crystal & system & method & remark & result \\
\hline
gaseous InMe(nBu) & name: butyl(methyl)indium & G0W0@ωB97X-D3(BJ)//ωB97X-D3(BJ) & not checked against measurements & binding energy of occupied level 1 (counted from the highest, with levels of like energy grouped) 6.7 eV; binding energy of occupied level 2 (counted from the highest, with levels of like energy grouped) 8.5 eV; binding energy of occupied level 3 (counted from the highest, with levels of like energy grouped) 9.1 eV; binding energy of occupied level 4 (counted from the highest, with levels of like energy grouped) 11.4 eV; binding energy of occupied level 5 (counted from the highest, with levels of like energy grouped) 11.8 eV; binding energy of occupied level 6 (counted from the highest, with levels of like energy grouped) 12.7 eV \\
gaseous TiCl4(NCMe) & name: (acetonitrile)tetrachlorotitanium & G0W0@ωB97X-D3(BJ)//ωB97X-D3(BJ) & not checked against measurements & binding energy of occupied level 1 (counted from the highest, with levels of like energy grouped) 10.7 eV; binding energy of occupied level 2 (counted from the highest, with levels of like energy grouped) 11.2 eV; binding energy of occupied level 3 (counted from the highest, with levels of like energy grouped) 11.2 eV; binding energy of occupied level 4 (counted from the highest, with levels of like energy grouped) 11.9 eV; binding energy of occupied level 5 (counted from the highest, with levels of like energy grouped) 12.3 eV; binding energy of occupied level 6 (counted from the highest, with levels of like energy grouped) 12.7 eV \\
gaseous Ti(CH2tBu)Cl3 & name: trichloro(neopentyl)titanium & G0W0@ωB97X-D3(BJ)//ωB97X-D3(BJ) & not checked against measurements & binding energy of occupied level 1 (counted from the highest, with levels of like energy grouped) 10.2 eV; binding energy of occupied level 2 (counted from the highest, with levels of like energy grouped) 11.5 eV; binding energy of occupied level 3 (counted from the highest, with levels of like energy grouped) 11.7 eV; binding energy of occupied level 4 (counted from the highest, with levels of like energy grouped) 12.1 eV; binding energy of occupied level 5 (counted from the highest, with levels of like energy grouped) 12.2 eV; binding energy of occupied level 6 (counted from the highest, with levels of like energy grouped) 12.6 eV \\
gaseous RuO2F2 & name: difluorodioxoruthenium & G0W0@ωB97X-D3(BJ)//ωB97X-D3(BJ) & not checked against measurements & binding energy of occupied level 1 (counted from the highest, with levels of like energy grouped) 11.3 eV; binding energy of occupied level 2 (counted from the highest, with levels of like energy grouped) 13.8 eV; binding energy of occupied level 3 (counted from the highest, with levels of like energy grouped) 14.1 eV; binding energy of occupied level 4 (counted from the highest, with levels of like energy grouped) 14.5 eV; binding energy of occupied level 5 (counted from the highest, with levels of like energy grouped) 14.7 eV; binding energy of occupied level 6 (counted from the highest, with levels of like energy grouped) 14.9 eV \\
gaseous W(CO)4(py) & name: tetracarbonyl(pyridine)tungsten & G0W0@ωB97X-D3(BJ)//ωB97X-D3(BJ) & not checked against measurements & binding energy of occupied level 1 (counted from the highest, with levels of like energy grouped) 7.0 eV; binding energy of occupied level 2 (counted from the highest, with levels of like energy grouped) 7.2 eV; binding energy of occupied level 3 (counted from the highest, with levels of like energy grouped) 7.4 eV; binding energy of occupied level 4 (counted from the highest, with levels of like energy grouped) 10.9 eV; binding energy of occupied level 5 (counted from the highest, with levels of like energy grouped) 11.8 eV; binding energy of occupied level 6 (counted from the highest, with levels of like energy grouped) 12.3 eV \\
gaseous AlCl(NEtMe) & name: chloro(ethylmethylamido)aluminium & G0W0@ωB97X-D3(BJ)//ωB97X-D3(BJ) & not checked against measurements & binding energy of occupied level 1 (counted from the highest, with levels of like energy grouped) 8.2 eV; binding energy of occupied level 2 (counted from the highest, with levels of like energy grouped) 8.9 eV; binding energy of occupied level 3 (counted from the highest, with levels of like energy grouped) 11.7 eV; binding energy of occupied level 4 (counted from the highest, with levels of like energy grouped) 11.8 eV; binding energy of occupied level 5 (counted from the highest, with levels of like energy grouped) 12.1 eV; binding energy of occupied level 6 (counted from the highest, with levels of like energy grouped) 12.3 eV \\
gaseous RhH(chd) & name: (1,3-cyclohexadiene)hydridorhodium & G0W0@ωB97X-D3(BJ)//ωB97X-D3(BJ) & not checked against measurements & binding energy of occupied level 1 (counted from the highest, with levels of like energy grouped) 7.5 eV; binding energy of occupied level 2 (counted from the highest, with levels of like energy grouped) 8.2 eV; binding energy of occupied level 3 (counted from the highest, with levels of like energy grouped) 8.3 eV; binding energy of occupied level 4 (counted from the highest, with levels of like energy grouped) 9.3 eV; binding energy of occupied level 5 (counted from the highest, with levels of like energy grouped) 10.5 eV; binding energy of occupied level 6 (counted from the highest, with levels of like energy grouped) 11.5 eV \\
gaseous Sb(CF3) & name: (trifluoromethyl)antimony & G0W0@ωB97X-D3(BJ)//ωB97X-D3(BJ) & not checked against measurements & binding energy of occupied level 1 (counted from the highest, with levels of like energy grouped) 9.3 eV; binding energy of occupied level 2 (counted from the highest, with levels of like energy grouped) 11.0 eV; binding energy of occupied level 3 (counted from the highest, with levels of like energy grouped) 11.4 eV; binding energy of occupied level 4 (counted from the highest, with levels of like energy grouped) 15.0 eV; binding energy of occupied level 5 (counted from the highest, with levels of like energy grouped) 15.6 eV; binding energy of occupied level 6 (counted from the highest, with levels of like energy grouped) 15.6 eV \\
gaseous SiH2Cl & name: chlorosilyl radical & G0W0@ωB97X-D3(BJ)//ωB97X-D3(BJ) & not checked against measurements & binding energy of occupied level 1 (counted from the highest, with levels of like energy grouped) 9.1 eV; binding energy of occupied level 2 (counted from the highest, with levels of like energy grouped) 11.9 eV; binding energy of occupied level 3 (counted from the highest, with levels of like energy grouped) 12.4 eV; binding energy of occupied level 4 (counted from the highest, with levels of like energy grouped) 12.9 eV; binding energy of occupied level 5 (counted from the highest, with levels of like energy grouped) 13.8 eV; binding energy of occupied level 6 (counted from the highest, with levels of like energy grouped) 13.9 eV \\
gaseous Nb(SH) & name: (sulfanyl)niobium & G0W0@ωB97X-D3(BJ)//ωB97X-D3(BJ) & not checked against measurements & binding energy of occupied level 1 (counted from the highest, with levels of like energy grouped) 7.1 eV; binding energy of occupied level 2 (counted from the highest, with levels of like energy grouped) 7.3 eV; binding energy of occupied level 3 (counted from the highest, with levels of like energy grouped) 9.5 eV; binding energy of occupied level 4 (counted from the highest, with levels of like energy grouped) 10.1 eV; binding energy of occupied level 5 (counted from the highest, with levels of like energy grouped) 10.4 eV; binding energy of occupied level 6 (counted from the highest, with levels of like energy grouped) 13.3 eV \\
gaseous MoCl2(CO) & name: carbonyldichloromolybdenum & G0W0@ωB97X-D3(BJ)//ωB97X-D3(BJ) & not checked against measurements; a ground state's spin is unsure & binding energy of occupied level 1 (counted from the highest, with levels of like energy grouped) 8.8 eV; binding energy of occupied level 2 (counted from the highest, with levels of like energy grouped) 9.7 eV; binding energy of occupied level 3 (counted from the highest, with levels of like energy grouped) 10.3 eV; binding energy of occupied level 4 (counted from the highest, with levels of like energy grouped) 11.6 eV; binding energy of occupied level 5 (counted from the highest, with levels of like energy grouped) 11.8 eV; binding energy of occupied level 6 (counted from the highest, with levels of like energy grouped) 11.9 eV \\
gaseous Ru(acac) & name: (acetylacetonato)ruthenium & G0W0@ωB97X-D3(BJ)//ωB97X-D3(BJ) & not checked against measurements; a ground state's spin is unsure & binding energy of occupied level 1 (counted from the highest, with levels of like energy grouped) 6.6 eV; binding energy of occupied level 2 (counted from the highest, with levels of like energy grouped) 6.8 eV; binding energy of occupied level 3 (counted from the highest, with levels of like energy grouped) 7.0 eV; binding energy of occupied level 4 (counted from the highest, with levels of like energy grouped) 7.4 eV; binding energy of occupied level 5 (counted from the highest, with levels of like energy grouped) 8.8 eV; binding energy of occupied level 6 (counted from the highest, with levels of like energy grouped) 10.5 eV \\
gaseous Mo(PhEt) & name: (ethylbenzene)molybdenum & G0W0@ωB97X-D3(BJ)//ωB97X-D3(BJ) & not checked against measurements & binding energy of occupied level 1 (counted from the highest, with levels of like energy grouped) 5.7 eV; binding energy of occupied level 2 (counted from the highest, with levels of like energy grouped) 6.3 eV; binding energy of occupied level 3 (counted from the highest, with levels of like energy grouped) 9.5 eV; binding energy of occupied level 4 (counted from the highest, with levels of like energy grouped) 9.8 eV; binding energy of occupied level 5 (counted from the highest, with levels of like energy grouped) 11.4 eV; binding energy of occupied level 6 (counted from the highest, with levels of like energy grouped) 11.7 eV \\
gaseous Al(NEt2) & name: (diethylamido)aluminium & G0W0@ωB97X-D3(BJ)//ωB97X-D3(BJ) & - & binding energy of occupied level 1 (counted from the highest, with levels of like energy grouped) 8.0 eV \\
gaseous InMe2(NiPr2) & name: (diisopropylamido)dimethylindium & G0W0@ωB97X-D3(BJ)//ωB97X-D3(BJ) & - & binding energy of occupied level 1 (counted from the highest, with levels of like energy grouped) 7.5 eV \\
gaseous Ru(cod) & name: (1,5-cyclooctadiene)ruthenium & G0W0@ωB97X-D3(BJ)//ωB97X-D3(BJ) & not checked against measurements & binding energy of occupied level 1 (counted from the highest, with levels of like energy grouped) 6.3 eV; binding energy of occupied level 2 (counted from the highest, with levels of like energy grouped) 7.2 eV; binding energy of occupied level 3 (counted from the highest, with levels of like energy grouped) 7.9 eV; binding energy of occupied level 4 (counted from the highest, with levels of like energy grouped) 9.1 eV; binding energy of occupied level 5 (counted from the highest, with levels of like energy grouped) 9.2 eV; binding energy of occupied level 6 (counted from the highest, with levels of like energy grouped) 10.9 eV \\
gaseous CdMe & name: methylcadmium & G0W0@ωB97X-D3(BJ)//ωB97X-D3(BJ) & not checked against measurements & binding energy of occupied level 1 (counted from the highest, with levels of like energy grouped) 7.0 eV; binding energy of occupied level 2 (counted from the highest, with levels of like energy grouped) 9.5 eV; binding energy of occupied level 3 (counted from the highest, with levels of like energy grouped) 10.5 eV; binding energy of occupied level 4 (counted from the highest, with levels of like energy grouped) 13.7 eV; binding energy of occupied level 5 (counted from the highest, with levels of like energy grouped) 17.4 eV; binding energy of occupied level 6 (counted from the highest, with levels of like energy grouped) 17.6 eV \\
gaseous ZnMe(NCO) & name: (isocyanato)(methyl)zinc & G0W0@ωB97X-D3(BJ)//ωB97X-D3(BJ) & - & binding energy of occupied level 1 (counted from the highest, with levels of like energy grouped) 10.6 eV \\
gaseous InMeF2 & name: difluoro(methyl)indium & G0W0@ωB97X-D3(BJ)//ωB97X-D3(BJ) & - & binding energy of occupied level 1 (counted from the highest, with levels of like energy grouped) 11.8 eV \\
gaseous GaCl3(CO) & name: carbonyltrichlorogallium & G0W0@ωB97X-D3(BJ)//ωB97X-D3(BJ) & - & binding energy of occupied level 1 (counted from the highest, with levels of like energy grouped) 11.7 eV \\
gaseous InMe(NMe3) & name: methyl(trimethylamine)indium & G0W0@ωB97X-D3(BJ)//ωB97X-D3(BJ) & - & binding energy of occupied level 1 (counted from the highest, with levels of like energy grouped) 6.7 eV \\
gaseous SiMe2(NMe2)2 & name: bis(dimethylamino)dimethylsilane & G0W0@ωB97X-D3(BJ)//ωB97X-D3(BJ) & - & binding energy of occupied level 1 (counted from the highest, with levels of like energy grouped) 8.3 eV; binding energy of occupied level 2 (counted from the highest, with levels of like energy grouped) 11.0 eV; binding energy of occupied level 3 (counted from the highest, with levels of like energy grouped) 11.6 eV; binding energy of occupied level 4 (counted from the highest, with levels of like energy grouped) 12.1 eV; binding energy of occupied level 5 (counted from the highest, with levels of like energy grouped) 12.9 eV; binding energy of occupied level 6 (counted from the highest, with levels of like energy grouped) 13.6 eV \\
gaseous BeS & name: beryllium monosulfide & G0W0@ωB97X-D3(BJ)//ωB97X-D3(BJ) & - & binding energy of occupied level 1 (counted from the highest, with levels of like energy grouped) 9.2 eV \\
gaseous NMe & name: methylnitrogen & G0W0@ωB97X-D3(BJ)//ωB97X-D3(BJ) & not checked against measurements & binding energy of occupied level 1 (counted from the highest, with levels of like energy grouped) 11.3 eV; binding energy of occupied level 2 (counted from the highest, with levels of like energy grouped) 12.5 eV; binding energy of occupied level 3 (counted from the highest, with levels of like energy grouped) 13.9 eV; binding energy of occupied level 4 (counted from the highest, with levels of like energy grouped) 15.4 eV; binding energy of occupied level 5 (counted from the highest, with levels of like energy grouped) 16.4 eV; binding energy of occupied level 6 (counted from the highest, with levels of like energy grouped) 19.9 eV \\